Computed values

O6 Pb1 Sr1 Zr2 [Pmm2] (under uniaxial strain of -3.6% in the [010] direction, other dimensions fixed) was studied in PBE, where its calculated lowest direct bandgap equals 3.527 eV.

Cr1 Nb1 O4 [Cmmm] was studied in PBEsol, where its calculated density equals 5.437 g/cm^3, its average nearest-neighbor distance ⟨dNN⟩ equals 1.967 angstrom, its unit cell dimension a equals 6.449 angstrom, its b-axis length equals 6.547 angstrom, its c lattice constant equals 3.022 angstrom and its mean bond length between the Nb site and its 6 nearest neighbours equals 1.988 angstrom.

Within PBEsol, Ba1 Hf1 O6 Sr1 Ti1 [F-43m] is found to have a ΔEf of -3.34 eV/atom.

NaCl-type CsI (biaxial ε∥ = +3%, (001) plane) was studied in LAK, where its E_strained − E_unstrained equals 9.084 meV atom⁻¹ and its average of the two in-plane principal stresses (tension taken as positive) equals 0.789 GPa.

Within SCAN, Hf1 Mo2 S8 Sn1 [C2/m] (remark: doubtful: it includes the strain energy of another functional's geometry) is found to have a ΔEf of -0.80 eV/atom.

Ag3 Ni3 Sn2 [Pm] (uniaxial strain ε = -0.8% along [100]) was studied in PBEsol, where its cell volume per atom equals 15.3 A^3/atom.

Hf1 O8 Ti1 Zr2 [P-1] (biaxial ε∥ = +3%, (001) plane) was studied in r2SCAN, where its calculated lowest direct bandgap equals 2.841 eV.

Within r2SCAN+rVV10, Cl2 Mo1 P2 Re1 [Cm] is found to have a N(E) within ~0.2 eV of EF of 0.431 states/eV per atom.

Within BLYP, Ag1 Se1 Te1 Zr1 [R3m] (pressure: 6 GPa) is found to have a N(E) within ~0.2 eV of EF of 0.571 states/eV per atom and an average Fermi velocity of 4.154 10⁵ m/s.

Se2 Sn1 [Ibam] (uniaxial strain ε = +1.5% along [100]) was studied in PBE+D3(BJ), where its E_strained − E_unstrained equals 0.166 meV atom⁻¹ and its uniaxial normal stress (compression negative) equals 0.130 GPa.

B4 C1 Co10 Te1 [I422] (biaxial ε∥ = -1%, (001) plane) was studied in PBE, where its cell volume per atom equals 9.3 A^3/atom.

Within RPBE, rock-salt LaP [Fm-3m] (remark: without LO-TO splitting) is found to have a highest-frequency Γ mode without LO–TO splitting of 154 cm-1.